{"compound": "isolated system of one neutral silicon atom and one neutral indium atom", "system": "lowest state found, E(AB) − E(A) − E(B)", "method": "scalar-relativistic MP2", "remark": "not checked against measurements", "pair potential V(r) at r = 0.25 Å [eV]": 7424.5, "pair potential V(r) at r = 0.3 Å [eV]": 4936.9, "pair potential V(r) at r = 0.35 Å [eV]": 3437.5, "pair potential V(r) at r = 0.4 Å [eV]": 2420.4, "pair potential V(r) at r = 0.45 Å [eV]": 1739.6, "pair potential V(r) at r = 0.5 Å [eV]": 1282.3}
{"compound": "isolated system of one neutral chromium atom and one neutral tin atom", "system": "lowest state found, E(AB) − E(A) − E(B)", "method": "scalar-relativistic MP2", "remark": "not checked against measurements", "pair potential V(r) at r = 1.4 Å [eV]": 30.85, "pair potential V(r) at r = 1.5 Å [eV]": 20.13, "pair potential V(r) at r = 1.6 Å [eV]": 13.07, "pair potential V(r) at r = 1.8 Å [eV]": 5.224, "pair potential V(r) at r = 2 Å [eV]": 1.710, "pair potential V(r) at r = 2.2 Å [eV]": -0.044}
{"compound": "an isolated pair of neutral S and Cd atoms", "system": "lowest electronic state found, relative to the separate atoms", "method": "scalar-relativistic Hartree-Fock", "remark": "not checked against measurements", "pair potential V(r) at r = 0.25 Å [eV]": 8206.7, "pair potential V(r) at r = 0.3 Å [eV]": 5472.2, "pair potential V(r) at r = 0.35 Å [eV]": 3788.4, "pair potential V(r) at r = 0.4 Å [eV]": 2652.0, "pair potential V(r) at r = 0.45 Å [eV]": 1909.2, "pair potential V(r) at r = 0.5 Å [eV]": 1412.2}
{"compound": "isolated system of one neutral fluorine atom and one neutral lanthanum atom", "system": "lowest state found, E(AB) − E(A) − E(B)", "method": "scalar-relativistic ωB97M-V", "remark": "not checked against measurements", "pair potential V(r) at r = 0.6 Å [eV]": 548.2, "pair potential V(r) at r = 0.7 Å [eV]": 334.8, "pair potential V(r) at r = 0.8 Å [eV]": 199.4, "pair potential V(r) at r = 0.9 Å [eV]": 116.1, "pair potential V(r) at r = 1 Å [eV]": 66.72, "pair potential V(r) at r = 1.1 Å [eV]": 37.70}
{"compound": "isolated system of one neutral neon atom and one neutral scandium atom", "system": "lowest state found, E(AB) − E(A) − E(B)", "method": "scalar-relativistic ωB97M-V", "remark": "not checked against measurements", "pair potential V(r) at r = 2.6 Å [eV]": 0.209, "pair potential V(r) at r = 2.8 Å [eV]": 0.136, "pair potential V(r) at r = 3 Å [eV]": 0.083, "pair potential V(r) at r = 3.25 Å [eV]": 0.039}
{"compound": "isolated system of one neutral argon atom and one neutral ruthenium atom", "system": "lowest state found, E(AB) − E(A) − E(B)", "method": "scalar-relativistic Hartree-Fock", "remark": "not checked against measurements", "pair potential V(r) at r = 3.25 Å [eV]": 0.153}
{"compound": "an isolated pair of neutral Y and Sn atoms", "system": "lowest electronic state found, relative to the separate atoms", "method": "scalar-relativistic ωB97M-V", "remark": "not checked against measurements", "pair potential V(r) at r = 2.2 Å [eV]": 0.848, "pair potential V(r) at r = 2.4 Å [eV]": -0.538, "pair potential V(r) at r = 2.6 Å [eV]": -1.402}
{"compound": "isolated system of one neutral chromium atom and one neutral technetium atom", "system": "lowest state found, E(AB) − E(A) − E(B)", "method": "scalar-relativistic CCSD(T)", "remark": "not checked against measurements", "pair potential V(r) at r = 0.7 Å [eV]": 526.4, "pair potential V(r) at r = 0.8 Å [eV]": 290.6, "pair potential V(r) at r = 0.9 Å [eV]": 164.9, "pair potential V(r) at r = 1 Å [eV]": 95.13, "pair potential V(r) at r = 1.1 Å [eV]": 54.61, "pair potential V(r) at r = 1.2 Å [eV]": 30.34}
{"compound": "isolated system of one neutral antimony atom and one neutral iridium atom", "system": "lowest state found, E(AB) − E(A) − E(B)", "method": "scalar-relativistic r²SCAN", "remark": "not checked against measurements; lacks spin-orbit coupling, which matters here", "pair potential V(r) at r = 1.1 Å [eV]": 199.7, "pair potential V(r) at r = 1.2 Å [eV]": 128.6, "pair potential V(r) at r = 1.3 Å [eV]": 83.04, "pair potential V(r) at r = 1.4 Å [eV]": 52.61, "pair potential V(r) at r = 1.5 Å [eV]": 32.02, "pair potential V(r) at r = 1.6 Å [eV]": 18.59}
{"compound": "an isolated pair of neutral V and Hf atoms", "system": "lowest electronic state found, relative to the separate atoms", "method": "scalar-relativistic LDA", "remark": "not checked against measurements; lacks spin-orbit coupling, which matters here", "pair potential V(r) at r = 1.6 Å [eV]": 0.294, "pair potential V(r) at r = 1.8 Å [eV]": -3.247, "pair potential V(r) at r = 2 Å [eV]": -3.920}
{"compound": "isolated system of one neutral potassium atom and one neutral chromium atom", "system": "lowest state found, E(AB) − E(A) − E(B)", "method": "scalar-relativistic Hartree-Fock", "remark": "not checked against measurements", "pair potential V(r) at r = 0.5 Å [eV]": 915.7, "pair potential V(r) at r = 0.6 Å [eV]": 538.8, "pair potential V(r) at r = 0.7 Å [eV]": 312.8, "pair potential V(r) at r = 0.8 Å [eV]": 188.0, "pair potential V(r) at r = 0.9 Å [eV]": 122.0, "pair potential V(r) at r = 1 Å [eV]": 83.29}
{"compound": "isolated system of one neutral boron atom and one neutral bismuth atom", "system": "lowest state found, E(AB) − E(A) − E(B)", "method": "scalar-relativistic r²SCAN", "remark": "not checked against measurements; lacks spin-orbit coupling, which matters here", "pair potential V(r) at r = 1.4 Å [eV]": 8.624, "pair potential V(r) at r = 1.5 Å [eV]": 4.516, "pair potential V(r) at r = 1.6 Å [eV]": 1.840, "pair potential V(r) at r = 1.8 Å [eV]": -0.882, "pair potential V(r) at r = 2 Å [eV]": -2.110}
{"compound": "isolated system of one neutral titanium atom and one neutral gallium atom", "system": "lowest state found, E(AB) − E(A) − E(B)", "method": "scalar-relativistic CCSD(T)", "remark": "not checked against measurements", "pair potential V(r) at r = 2 Å [eV]": 0.866, "pair potential V(r) at r = 2.2 Å [eV]": -0.237}
{"compound": "an isolated pair of neutral Co and Tc atoms", "system": "lowest electronic state found, relative to the separate atoms", "method": "scalar-relativistic r²SCAN", "remark": "not checked against measurements", "pair potential V(r) at r = 0.25 Å [eV]": 11727.9, "pair potential V(r) at r = 0.3 Å [eV]": 7526.8, "pair potential V(r) at r = 0.35 Å [eV]": 5045.4, "pair potential V(r) at r = 0.4 Å [eV]": 3508.9, "pair potential V(r) at r = 0.45 Å [eV]": 2499.1, "pair potential V(r) at r = 0.5 Å [eV]": 1828.8}
{"compound": "isolated system of one neutral potassium atom and one neutral calcium atom", "system": "lowest state found, E(AB) − E(A) − E(B)", "method": "scalar-relativistic MP2", "remark": "not checked against measurements", "pair potential V(r) at r = 0.5 Å [eV]": 865.0, "pair potential V(r) at r = 0.6 Å [eV]": 528.9, "pair potential V(r) at r = 0.7 Å [eV]": 339.7, "pair potential V(r) at r = 0.8 Å [eV]": 215.1, "pair potential V(r) at r = 0.9 Å [eV]": 138.5, "pair potential V(r) at r = 1 Å [eV]": 94.81}
{"compound": "isolated system of one neutral fluorine atom and one neutral rubidium atom", "system": "lowest state found, E(AB) − E(A) − E(B)", "method": "scalar-relativistic ωB97M-V", "remark": "not checked against measurements", "pair potential V(r) at r = 1 Å [eV]": 49.92, "pair potential V(r) at r = 1.1 Å [eV]": 30.63, "pair potential V(r) at r = 1.2 Å [eV]": 18.94, "pair potential V(r) at r = 1.3 Å [eV]": 11.40, "pair potential V(r) at r = 1.4 Å [eV]": 6.197, "pair potential V(r) at r = 1.5 Å [eV]": 2.476}
{"compound": "isolated system of one neutral carbon atom and one neutral mercury atom", "system": "lowest state found, E(AB) − E(A) − E(B)", "method": "scalar-relativistic r²SCAN", "remark": "not checked against measurements", "pair potential V(r) at r = 0.5 Å [eV]": 771.9, "pair potential V(r) at r = 0.6 Å [eV]": 434.4, "pair potential V(r) at r = 0.7 Å [eV]": 249.0, "pair potential V(r) at r = 0.8 Å [eV]": 146.4, "pair potential V(r) at r = 0.9 Å [eV]": 88.42, "pair potential V(r) at r = 1 Å [eV]": 54.42}
{"compound": "an isolated pair of neutral Sc and W atoms", "system": "lowest electronic state found, relative to the separate atoms", "method": "scalar-relativistic ωB97M-V", "remark": "not checked against measurements", "pair potential V(r) at r = 0.7 Å [eV]": 632.8, "pair potential V(r) at r = 0.8 Å [eV]": 369.3, "pair potential V(r) at r = 0.9 Å [eV]": 220.5}
{"compound": "isolated system of one neutral neon atom and one neutral lutetium atom", "system": "lowest state found, E(AB) − E(A) − E(B)", "method": "scalar-relativistic LDA", "remark": "not checked against measurements", "pair potential V(r) at r = 0.25 Å [eV]": 6798.2, "pair potential V(r) at r = 0.3 Å [eV]": 4387.2, "pair potential V(r) at r = 0.35 Å [eV]": 2907.2, "pair potential V(r) at r = 0.4 Å [eV]": 1994.9, "pair potential V(r) at r = 0.45 Å [eV]": 1415.0, "pair potential V(r) at r = 0.5 Å [eV]": 1027.6}
{"compound": "isolated system of one neutral phosphorus atom and one neutral krypton atom", "system": "lowest state found, E(AB) − E(A) − E(B)", "method": "scalar-relativistic MP2", "remark": "not checked against measurements", "pair potential V(r) at r = 0.5 Å [eV]": 1110.6, "pair potential V(r) at r = 0.6 Å [eV]": 623.2, "pair potential V(r) at r = 0.7 Å [eV]": 377.0, "pair potential V(r) at r = 0.8 Å [eV]": 245.3, "pair potential V(r) at r = 0.9 Å [eV]": 166.9, "pair potential V(r) at r = 1 Å [eV]": 114.7}
{"compound": "isolated system of one neutral fluorine atom and one neutral titanium atom", "system": "lowest state found, E(AB) − E(A) − E(B)", "method": "scalar-relativistic LDA", "remark": "not checked against measurements", "pair potential V(r) at r = 0.125 Å [eV]": 9874.4, "pair potential V(r) at r = 0.15 Å [eV]": 7210.1, "pair potential V(r) at r = 0.2 Å [eV]": 4154.9, "pair potential V(r) at r = 0.25 Å [eV]": 2582.4, "pair potential V(r) at r = 0.3 Å [eV]": 1713.2, "pair potential V(r) at r = 0.35 Å [eV]": 1201.6}
{"compound": "an isolated pair of neutral B and Mn atoms", "system": "lowest electronic state found, relative to the separate atoms", "method": "scalar-relativistic CCSD(T)", "remark": "not checked against measurements", "pair potential V(r) at r = 0.8 Å [eV]": 52.99, "pair potential V(r) at r = 1 Å [eV]": 17.70, "pair potential V(r) at r = 1.1 Å [eV]": 10.16, "pair potential V(r) at r = 1.2 Å [eV]": 5.726, "pair potential V(r) at r = 1.3 Å [eV]": 3.075, "pair potential V(r) at r = 1.4 Å [eV]": 1.522}
{"compound": "isolated system of one neutral zinc atom and one neutral tantalum atom", "system": "lowest state found, E(AB) − E(A) − E(B)", "method": "scalar-relativistic ωB97M-V", "remark": "not checked against measurements", "pair potential V(r) at r = 0.8 Å [eV]": 430.7, "pair potential V(r) at r = 0.9 Å [eV]": 257.5}
{"compound": "isolated system of one neutral potassium atom and one neutral thallium atom", "system": "lowest state found, E(AB) − E(A) − E(B)", "method": "scalar-relativistic LDA", "remark": "not checked against measurements; lacks spin-orbit coupling, which matters here", "pair potential V(r) at r = 1.6 Å [eV]": 18.14, "pair potential V(r) at r = 1.8 Å [eV]": 8.880, "pair potential V(r) at r = 2 Å [eV]": 4.255, "pair potential V(r) at r = 2.2 Å [eV]": 1.894, "pair potential V(r) at r = 2.4 Å [eV]": 0.704, "pair potential V(r) at r = 2.6 Å [eV]": 0.058}